{"formula": "wurtzite gallium mononitride", "case": "Re-on-Ga substitution, charge +2, spin 1, about C3v symmetry, nucleus: Ga with 4 N at 1.92 to 2.04 Å, 3.21 Å from the atom with the most spin, mean of 3 alike", "xc": "r²SCAN on HSE06 geometries", "quadrupole coupling eQVzz/h of ⁶⁹Ga [MHz]": 30.6, "net spin on the atom (in its Voronoi cell) [electrons]": 0.015}